r²SCAN predicts that a neutral Fe vacancy (next to 3 Fe, 8 Ni and 1 Si) in iron nickel silicide Fe5Ni6Si (C2/m, No. 12) (relative to the pure elements, supercell of 24 atoms) has a formation energy E_f of 1.61 eV.
r2SCAN+D4 gives a neutral Te self-interstitial in Zn5SSe2Te2 (Cm, No. 8) (relative to the pure elements, supercell of 30 atoms) a formation energy E_f of 2.76 eV.
MACE-MPA-0 (machine-learned potential) gives a neutral Al vacancy (site 8 of 9) in Pt4Cu2Al9 (P3m1) (45-atom cell, from the pure elements) a formation energy E_f of 1.97 eV.
PBEsol+D3(BJ) gives a neutral Se interstitial in MgCd2Zn2Se5 (R3m) (40-atom cell, from the pure elements) (remark: doubtful: it includes the strain energy of another functional's geometry) a formation energy E_f of 1.06 eV.
r²SCAN predicts that a neutral Zn vacancy (next to 2 Se and 2 Te) in Zn4SSe2Te (Amm2, No. 38) (relative to the pure elements, supercell of 32 atoms) has a formation energy E_f of 2.59 eV.
LDA gives neutral In on the Al site (site 2 of 4) in ordered In0.25Al0.75P (P-4m2, No. 115) (relative to the pure elements, supercell of 32 atoms) (remark: doubtful: it includes the strain energy of another functional's geometry) a formation energy E_f of 0.76 eV.
BLYP predicts that a neutral La vacancy (next to 1 S, 2 Se and 3 Te) in La4Te2SeS (P2/m, No. 10) (relative to the pure elements, supercell of 32 atoms) (remark: doubtful: it includes the strain energy of another functional's geometry) has a formation energy E_f of 1.21 eV.
r²SCAN predicts that a neutral Hf vacancy in intermetallic Hf2CoAl3 (P63/mmc, No. 194) (relative to the pure elements, supercell of 36 atoms) (remark: doubtful) has a formation energy E_f of 3.01 eV.
r²SCAN gives a neutral vanadium vacancy (site 1 of 2) in V2CGe (R3m, No. 160) (relative to the pure elements, supercell of 28 atoms) a formation energy E_f of 2.78 eV.
PBEsol predicts that a neutral Ga vacancy (site 6 of 6) in Ga6AlAs4Sb3 (P1, No. 1) (relative to the pure elements, supercell of 28 atoms) has a formation energy E_f of 2.35 eV.
r²SCAN gives a neutral Al vacancy in intermetallic Pt7Al (Fm-3m, No. 225) (32-atom host supercell, Al-rich regime) (remark: doubtful) a formation energy E_f of 2.77 eV.
r2SCAN-L predicts that a neutral Zr self-interstitial in zirconium tantalum carbide Zr2TaC2 (C2/c, No. 15) (relative to the pure elements, supercell of 30 atoms) (remark: doubtful: it includes the strain energy of another functional's geometry) has a formation energy E_f of 4.90 eV.
r²SCAN gives a neutral Sb vacancy (next to 2 Fe and 8 Zr) in zirconium iron antimonide Zr10FeSb5 (C2, No. 5) (relative to the pure elements, supercell of 32 atoms) a formation energy E_f of 4.37 eV.
HSE06 gives a neutral Sn vacancy in intermetallic Pd4NiCuSn2 (Pmmm, No. 47) (relative to the pure elements, supercell of 32 atoms) (remark: doubtful: it includes the strain energy of another functional's geometry) a formation energy E_f of 2.56 eV.
HSE06 gives a neutral Ga vacancy (site 1 of 4) in In4Ga4P7As (P1) (32-atom cell, from the pure elements) (remark: doubtful: it includes the strain energy of another functional's geometry) a formation energy E_f of 4.80 eV.
MACE-MPA-0 (machine-learned potential) gives neutral Cd on the S site in ordered Mg0.5Cd0.5S (P-4m2, No. 115) (relative to the pure elements, supercell of 32 atoms) a formation energy E_f of 3.83 eV.